Formula & Symmetry & Theory & Result & expt. \\
\hline
CaBi2Se4 & R-3m & rev-vdW-DF2 & density 6.48 g/cc; energy above the convex hull of competing phases 18 meV atom⁻¹ & - \\
Sr$_{4}$In$_{2}$N & I4$_{1}$/amd, tetragonal & DFT-r2SCAN & density 4.69 g/cc; energy above the convex hull of competing phases -24 meV atom⁻¹; cohesive energy 3.04 eV per atom; DOS at E$_{F}$ 0.42 per eV per atom & density = 4.69 g/cm³ (tetragonal, calculated from X-ray cell) \\
Mg$_{3}$RhSn & Cmcm, orthorhombic & DFT-r2SCAN & density 5.04 g/cc; energy above the convex hull of competing phases 3 meV atom⁻¹; cohesive energy 3.15 eV per atom; DOS at E$_{F}$ 0.40 per eV per atom & - \\
Ba2PdSn6 & Amm2 & DFT-r2SCAN & density 6.48 g/cc; energy above the convex hull of competing phases 101 meV atom⁻¹; cohesive energy 3.59 eV per atom; DOS at E$_{F}$ 0.44 per eV per atom & - \\
MnPtAl & P6$_{3}$/mmc, hexagonal & DFT-r2SCAN & density 10.30 g/cc; energy above the convex hull of competing phases -15 meV atom⁻¹; cohesive energy 4.99 eV per atom; DOS at E$_{F}$ 0.31 per eV per atom & - \\
spinel ZnCr$_{2}$O$_{4}$ & - & r²SCAN+U & density 5.36 g/cc; energy above the convex hull of competing phases -66 meV atom⁻¹ & density = 5.29 g/cm³ (298 K) \\
Y$_{3}$HfN$_{4}$ & Pm$\bar{3}$m, cubic & DFT-r2SCAN & density 7.59 g/cc; energy above the convex hull of competing phases 72 meV atom⁻¹; cohesive energy 6.66 eV per atom; DOS at E$_{F}$ 0.14 per eV per atom & - \\
ZnAlAsS & Pmn2$_{1}$, orthorhombic & DFT-r2SCAN & density 3.91 g/cc; energy above the convex hull of competing phases 1 meV atom⁻¹; cohesive energy 3.52 eV per atom & - \\
KV3O7 & C2/m & DFT-r2SCAN & density 3.56 g/cc; energy above the convex hull of competing phases 5 meV atom⁻¹; cohesive energy 5.76 eV per atom & - \\
CsMgGaF6 & Imma & r²SCAN+rVV10 & density 4.28 g/cc; energy above the convex hull of competing phases -28 meV atom⁻¹; cohesive energy 4.59 eV per atom & - \\
Rb$_{2}$PdF$_{6}$ & Fm$\bar{3}$m, cubic & DFT-r2SCAN & density 4.18 g/cc; energy above the convex hull of competing phases -67 meV atom⁻¹; cohesive energy 3.55 eV per atom & - \\
FeTiSbO$_{6}$ & P4$_{2}$nm, tetragonal & r²SCAN+U & density 5.44 g/cc; energy above the convex hull of competing phases 6 meV atom⁻¹ & - \\
Ti$_{3}$InC$_{2}$ MAX phase & - & DFT-r2SCAN & density 5.84 g/cc; energy above the convex hull of competing phases -16 meV atom⁻¹; cohesive energy 6.16 eV per atom; DOS at E$_{F}$ 0.28 per eV per atom & - \\
Sr$_{3}$Cu$_{2}$Sn$_{7}$ & Cmmm, orthorhombic & DFT-r2SCAN & density 6.36 g/cc; energy above the convex hull of competing phases 46 meV atom⁻¹; cohesive energy 3.42 eV per atom; DOS at E$_{F}$ 0.36 per eV per atom & - \\
inverse perovskite Ca3TlN & - & DFT-r2SCAN & density 4.73 g/cc; energy above the convex hull of competing phases 27 meV atom⁻¹; cohesive energy 3.39 eV per atom; DOS at E$_{F}$ 0.55 per eV per atom & - \\
GdSF & P4/nmm & DFT-r2SCAN & density 6.86 g/cc; energy above the convex hull of competing phases -38 meV atom⁻¹; cohesive energy 5.93 eV per atom & density = 6.85 g/cm³ (tetragonal PbFCl type, X-ray density) \\
LiCa$_{2}$Nb$_{3}$O$_{10}$ & P2$_{1}$/c, monoclinic & DFT-r2SCAN & density 4.30 g/cc; energy above the convex hull of competing phases 32 meV atom⁻¹; cohesive energy 6.39 eV per atom & - \\
Ti$_{2}$Sn$_{3}$Si & Pmma, orthorhombic & DFT-r2SCAN & density 6.79 g/cc; energy above the convex hull of competing phases 249 meV atom⁻¹; cohesive energy 4.13 eV per atom; DOS at E$_{F}$ 0.33 per eV per atom & - \\
ZrNi3Zn9 & C2/m & DFT-r2SCAN & density 8.05 g/cc; energy above the convex hull of competing phases 4 meV atom⁻¹; cohesive energy 2.77 eV per atom; DOS at E$_{F}$ 0.37 per eV per atom & - \\
Mg$_{3}$UN$_{4}$ & I4/mmm, tetragonal & DFT-r2SCAN & density 6.67 g/cc; energy above the convex hull of competing phases -153 meV atom⁻¹; cohesive energy 5.03 eV per atom & - \\
ScHf$_{3}$N$_{2}$ & P$\bar{3}$m1, trigonal & DFT-r2SCAN & density 10.79 g/cc; energy above the convex hull of competing phases 100 meV atom⁻¹; cohesive energy 6.79 eV per atom; DOS at E$_{F}$ 0.79 per eV per atom & - \\
Sc$_{5}$MgIn$_{3}$ & P6$_{3}$/mcm, hexagonal & DFT-PBEsol & density 4.96 g/cc; energy above the convex hull of competing phases -17 meV atom⁻¹; DOS at E$_{F}$ 0.99 per eV per atom & - \\
SrYSi$_{4}$N$_{7}$ & P6$_{3}$mc, hexagonal & DFT-r2SCAN & density 4.18 g/cc; energy above the convex hull of competing phases -2 meV atom⁻¹; cohesive energy 5.93 eV per atom & - \\
Sc2SbS & R-3m & r²SCAN+rVV10 & density 4.80 g/cc; energy above the convex hull of competing phases 69 meV atom⁻¹; cohesive energy 5.16 eV per atom; DOS at E$_{F}$ 0.46 per eV per atom & - \\